1. Si: the Si(001) surface with 2 P and 4 H added, structure 8d6102: PBEsol energy from the start -0.07 eV
2. configuration 465821 of the (+1 F, +2 H, −1 O) defect with charge +1 in m-HfO2: PBEsol energy from the start -1.19 eV
3. Ge: germanium with 1 B and 1 N added, and 3 Ge removed, in charge state −1, structure b1a254: PBEsol energy from the start -0.10 eV
4. SiO2: α-quartz with 1 N and 2 Si added, and 1 O removed, in charge state −1, structure cc70b4: PBEsol energy from the start -6.14 eV
5. SiC: 4H-SiC with 2 C and 3 O added, in charge state −1, structure 5bd6dd: PBEsol energy from the start -5.50 eV